TaCaBa2O6(010) (C2/m, #12), slab thickness = 11.9 Å by DFT-PBEsol => electron work function 5.58 eV
Hf8CN4 (R-3m, #166), arsenic substitutional on nitrogen (site 2 of 2), 1 of 8 replaced by r2SCAN+D3(BJ)-ATM (remark: doubtful: it includes the strain energy of another functional's geometry) => substitution energy 4.21 eV
Au2MnMg(110) (Fm-3m, #225), slab thickness = 9.0 Å by DFT-r2SCAN => electron work function 4.19 eV
Al3Ti4 (P63/m, #176) by PET-MAD-S 1.6 (machine-learned potential) => average volume per atom 16.4 Å³ per atom
Cu2Pt3Fe (Cmmm, #65) by PET-OMat-S (machine-learned potential) (remark: without LO-TO splitting) => highest phonon wavenumber at q = 0 (without LO–TO splitting) 234 1/cm
Nb2PdS2Se4 (C2/m, #12), neutral oxygen interstitial defect, supercell of 27 atoms by r2SCAN+rVV10 => average DOS within approximately ±0.4 eV of the Fermi level 0.173 states/eV per atom
Al2Ag3Au8(010) (Cmmm, #65), slab thickness = 14.9 Å by DFT-HSE06 (remark: doubtful: it includes the strain energy of another functional's geometry) => surface formation energy 1.06 J m⁻²
Sn2Pd4ScY(11-20) (R-3m, #166), slab thickness = 4.6 Å by r2SCAN+SOC (remark: doubtful: it includes the strain energy of another functional's geometry) => surface formation energy 1.11 J m⁻²
NiY2Ge(010) (P21/m, #11), slab thickness = 4.1 Å by r2SCAN+rVV10 => E_vac − E_VBM 3.06 eV
In2Ba3O5Cl2 (I4/mmm, #139) by DFT-HSE06 => calculated width of the largest electronic gap close to EF 2.941 eV, calculated gap between the highest occupied and lowest unoccupied levels 2.941 eV
Pb2KRbI6 (R3, #146), neutral potassium self-interstitial, supercell of 30 atoms by sX-LDA => calculated width of the largest electronic gap close to EF 2.431 eV, calculated gap between the highest occupied and lowest unoccupied levels 0.000 eV
BiPu2Sb (P4/mmm, #123) by HSEsol => net magnetic moment μ 2.52 μB per atom